DFT results

We ran transition-state theory on rev-vdW-DF2//r²SCAN+rVV10 on the reaction SiH3(NiPr2) → SiH3* + NiPr2* (SiH3(NiPr2) = (diisopropylamino)silane) at a full inhibitor layer of butanethiol (bound by BuSH → C4H9S* + ½ H2; 5.9 per nm²), less one molecule per cell, on pristine Mo(110) (lateral cell area 1.54 nm², under 10 Pa of gas) (remark: not checked against measurements; from a constrained structure, not a true saddle; the final products' energy is unknown; the inhibitors move aside, over an unknown barrier; with estimated vibrations) and found that its log10 of the site-normalised net rate (s⁻¹) at 150 °C, parallel reactions not considered is -29.6, its log10 of the site-normalised net rate (s⁻¹) at 250 °C, parallel reactions not considered is -24.3 and its log10 of the site-normalised net rate (s⁻¹) at 350 °C, parallel reactions not considered is -20.6. When O(i) in α-quartz silica (charge -1, C1 symmetry, atom: the defect's O, with 2 Si and 1 O as neighbours) is calculated with HSE06 at r²SCAN's lattice, the Einstein wavenumber ν̃_E in the stiffest direction with the remaining atoms held fixed is 658 cm-1. We ran rev-vdW-DF2 on the θ-CuAl2(001) slab with one F atom substituted at the Cu site 1.0 Å below its Al-terminated surface (F displaced from the lattice site after relaxation) (remark: this method missed its lab check on pure metals) and found that its substitution energy of F for Cu (F referenced to gas-phase HF minus ½ H2, Cu to solid Cu) is -0.69 eV and its seg. energy (ref. like site at depth 3.5 Å, negative favors this site) is -1.40 eV. When an N atom (bonded to C and N, and to Hf of the surface) of intact adsorbed 1,2,4-triazole on amorphous HfO2 with 6.7 OH per nm² (coverage 0.84 per nm²) is calculated with HSE06 ΔSCF on r²SCAN+rVV10 geometries (remark: not checked against measurements; one small patch, and a learned potential made the glass), the core-level N 1s binding-energy shift (relative to N bonded to C and N in gaseous triazole) is -0.65 eV. We ran optB88-vdW//rev-vdW-DF2 on AlH2I_ad → AlH2_ad + I_ad on Al-terminated γ-TiAl (110) (remark: the same calculation in rev-vdW-DF2 missed its lab check) and found that its apparent activation energy relative to the gas-phase reactant is -1.82 eV. We ran rev-vdW-DF2 on BH2F adsorbed on the W (110) facet (remark: this method missed its lab check) and found that its E_ads (negative if bound) is -2.20 eV and its formation energy relative to BH3(g), HF(g) and H2(g) is -3.63 eV. We ran ωB97M-V/SMD//B3LYP-D4 with no outer waters on the aqueous equilibrium [Pb(H2O)6]²⁺ + C2H4NO2⁻ ⇌ [Pb(C2H4NO2)(H2O)3]⁺ + 3 H2O (ligand, in any protonation state: glycinate) (remark: this method missed its lab check; the method's mean absolute error on like measurements is 8.1 log units) and found that its log₁₀ K_bind (25 °C) is 12.2 and its ΔG° of reaction at 25 °C is -69.7 kJ mol⁻¹. When an In atom (bonded to 6 O; 3.20 Å from the defect) at interstitial H (charge +1; as a hydroxyl; nearest metals In at 2.5 Å, In at 2.7 Å, In at 2.7 Å, In at 2.9 Å and In at 3.2 Å) in a-InGaO (In:Ga = 3:1) is calculated with LAK on r²SCAN geometries (remark: such values missed their lab check, which had only other elements; a learned potential made the glass), the ¹¹⁵In quadrupolar coupling constant C_Q is -212 MHz.